Within r²SCAN, Mn₂CuBe₆ [P-3m1, trigonal] is found to have a bulk modulus B of 117 GPa.